α-AlF3(01-12) at its fivefold site, reaction Al* + F* + CH3COOH(g) → Al(CH3COO)* + HF(g) at a top Al atom (originally bonded to 5 F), 1.92 nm² cell; rev-vdW-DF2//r²SCAN+rVV10 (remark: not checked against measurements); reaction energy of the ligand's uptake -1.12 eV
MgF2(110), reaction Mg* + F* + CH3COOH(g) → Mg(CH3COO)* + HF(g) at a top Mg atom (originally bonded to 5 F), 1.58 nm² cell; RPBE//r²SCAN+rVV10 (remark: not checked against measurements); reaction energy of the ligand's uptake 0.07 eV
ScF3(100), fivefold site, reaction Sc* + THF(g) → Sc(THF)* at a top Sc atom (originally bonded to 5 F), 1.62 nm² supercell; r²SCAN+rVV10 (remark: not checked against measurements; includes a rearrangement of the surface); reaction energy of the ligand's uptake -1.84 eV
bare bixbyite Y2O3(111), reaction Y* + CH3OH(g) → Y(OCH3)* + H* (on O) at a top Y atom (originally bonded to 5 O), 1.94 nm² cell; HSE06-D3(BJ)//r²SCAN+rVV10 (remark: not checked against measurements; a state may be metastable); reaction energy of the ligand's uptake -2.21 eV
surface-fluorinated α-Al2O3(0001), 10.2 F nm⁻², reaction Al* + F* + SiI4(g) → AlI* + SiFI3(g) at a top Al atom (originally bonded to 3 F and 3 O), on a reconstructed surface, cell area 1.37 nm²; RPBE//r²SCAN+rVV10 (remark: not checked against measurements; the surface has many rebuilt forms, and lower ones may exist); reaction energy of the ligand's uptake -0.38 eV
GaN(0001) with 0.75 ML Cl (relative to top-layer Ga), reaction Ga(CH3)* + Cl* + CH4(g) → Ga(CH3)2* + HCl(g) at a top Ga atom (originally bonded to 3 N and 2 Cl), 1.05 nm² supercell; ωB97M-V//r²SCAN+rVV10 (remark: not checked against measurements; a state may be metastable; the polar slab has an unscreened field); reaction energy of the ligand's uptake 4.32 eV
Fe(110) with an adatom, reaction Fe* + Hhfac(g) → Fe(hfac)* + 0.5 H2(g) at the added Fe atom (originally bonded to 4 Fe), 1.44 nm² cell; RPBE//r²SCAN+rVV10 (remark: not checked against measurements); reaction energy of the ligand's uptake -0.42 eV
MnCl2(10-14) surface, reaction Mn* + CNCH3(g) → Mn(CNCH3)* at a top Mn atom (originally bonded to 5 Cl), 1.58 nm² supercell; HSE06-D3(BJ)//r²SCAN+rVV10 (remark: not checked against measurements); reaction energy of the ligand's uptake -0.90 eV
clean (101) surface of anatase TiO2, reaction Ti(tfac)2* + Htfac(g) → Ti(tfac)3* + H* (on O) (tfac = trifluoroacetylacetonate) at a top Ti atom (originally bonded to 5 O), 1.55 nm² supercell; ωB97M-V//r²SCAN+rVV10 (remark: not checked against measurements; a state may be metastable; crowded by its periodic images); reaction energy of the ligand's uptake -0.87 eV
LaCl3(10-10) surface, reaction La* + dmpe(g) → La(dmpe)* (dmpe = 1,2-bis(dimethylphosphino)ethane) at a top La atom (originally bonded to 8 Cl), 1.96 nm² supercell; rev-vdW-DF2//r²SCAN+rVV10 (remark: not checked against measurements); reaction energy of the ligand's uptake -1.96 eV
CuCl2(001) surface, reaction Cu* + Cl* + H2O(g) → Cu(OH)* + HCl(g) at a top Cu atom (originally bonded to 4 Cl), 1.67 nm² supercell; RPBE//r²SCAN+rVV10 (remark: not checked against measurements; a lower magnetic state may exist; its electronic state is in doubt); reaction energy of the ligand's uptake 0.34 eV
chlorinated m-HfO2(-111) with 9.2 Cl/nm², reaction Hf(tfac)3* + Cl* + Htfac(g) → Hf(tfac)4* + HCl(g) (tfac = trifluoroacetylacetonate) at a top Hf atom (originally bonded to 4 O and 3 Cl), 1.31 nm² supercell; ωB97M-V//r²SCAN+rVV10 (remark: not checked against measurements; crowded by its periodic images; includes the strain of a crowded layer; may include a rearrangement of the surface); reaction energy of the ligand's uptake 0.40 eV